DFT results

[DFT-r2SCAN] Sc5Ni4Ge6 [Immm, #71]: volume-normalised absorption cross-section of a small spherical particle in water over 400–700 nm = 13 μm²/μm³, volume-normalised absorption cross-section of a small spherical particle in water over 700–1350 nm = 4.6 μm²/μm³
[DFT-r2SCAN] Y3Pd4Zn4 [Immm]: volume-normalised absorption cross-section of a small spherical particle in water over 400–700 nm = 23 μm²/μm³, volume-normalised absorption cross-section of a small spherical particle in water over 700–1350 nm = 4.0 μm²/μm³
[DFT-r2SCAN] Y2Au3Al [Fmmm]: volume-normalised absorption cross-section of a small spherical particle in water over 400–700 nm = 29 μm²/μm³, volume-normalised absorption cross-section of a small spherical particle in water over 700–1350 nm = 5.9 μm²/μm³
[DFT-r2SCAN] La6Mg23Ru [Fm-3m]: volume-normalised absorption cross-section of a small spherical particle in water over 400–700 nm = 16 μm²/μm³, volume-normalised absorption cross-section of a small spherical particle in water over 700–1350 nm = 3.6 μm²/μm³
[DFT-r2SCAN] La2Rh4PdAs3 [P-4m2, #115]: volume-normalised absorption cross-section of a small spherical particle in water over 400–700 nm = 16 μm²/μm³, volume-normalised absorption cross-section of a small spherical particle in water over 700–1350 nm = 5.4 μm²/μm³
[DFT-r2SCAN] NaHg5 [Cmmm, #65]: volume-normalised absorption cross-section of a small spherical particle in water over 400–700 nm = 13 μm²/μm³, volume-normalised absorption cross-section of a small spherical particle in water over 700–1350 nm = 8.5 μm²/μm³
[DFT-r2SCAN] NiCu5 [Cm, #8]: volume-normalised absorption cross-section of a small spherical particle in water over 400–700 nm = 19 μm²/μm³, volume-normalised absorption cross-section of a small spherical particle in water over 700–1350 nm = 3.8 μm²/μm³
[DFT-r2SCAN] Sc8Ru2Ga [Imm2, #44]: volume-normalised absorption cross-section of a small spherical particle in water over 400–700 nm = 13 μm²/μm³, volume-normalised absorption cross-section of a small spherical particle in water over 700–1350 nm = 4.8 μm²/μm³
[DFT-r2SCAN] HfTi2C2 [R-3m, #166]: volume-normalised absorption cross-section of a small spherical particle in water over 400–700 nm = 14 μm²/μm³, volume-normalised absorption cross-section of a small spherical particle in water over 700–1350 nm = 6.6 μm²/μm³
[DFT-r2SCAN] YZr5Ru6 [Cmmm, #65]: volume-normalised absorption cross-section of a small spherical particle in water over 400–700 nm = 11 μm²/μm³, volume-normalised absorption cross-section of a small spherical particle in water over 700–1350 nm = 4.5 μm²/μm³
[DFT-r2SCAN] TiPdB [Cmcm, #63]: volume-normalised absorption cross-section of a small spherical particle in water over 400–700 nm = 13 μm²/μm³, volume-normalised absorption cross-section of a small spherical particle in water over 700–1350 nm = 4.8 μm²/μm³
[DFT-r2SCAN] ScRuGe [Pnma, #62]: volume-normalised absorption cross-section of a small spherical particle in water over 400–700 nm = 14 μm²/μm³, volume-normalised absorption cross-section of a small spherical particle in water over 700–1350 nm = 5.3 μm²/μm³
[DFT-r2SCAN] SrYPd2P2 [P-3m1, #164]: volume-normalised absorption cross-section of a small spherical particle in water over 400–700 nm = 23 μm²/μm³, volume-normalised absorption cross-section of a small spherical particle in water over 700–1350 nm = 7.1 μm²/μm³
[DFT-r2SCAN] Y4Ni3Au [Pmm2, #25]: volume-normalised absorption cross-section of a small spherical particle in water over 400–700 nm = 20 μm²/μm³, volume-normalised absorption cross-section of a small spherical particle in water over 700–1350 nm = 5.5 μm²/μm³
[DFT-r2SCAN] WCoP [Pnma, #62]: volume-normalised absorption cross-section of a small spherical particle in water over 400–700 nm = 10 μm²/μm³, volume-normalised absorption cross-section of a small spherical particle in water over 700–1350 nm = 4.3 μm²/μm³
[DFT-r2SCAN] Ti2Zn2C [R-3m]: volume-normalised absorption cross-section of a small spherical particle in water over 400–700 nm = 14 μm²/μm³, volume-normalised absorption cross-section of a small spherical particle in water over 700–1350 nm = 2.9 μm²/μm³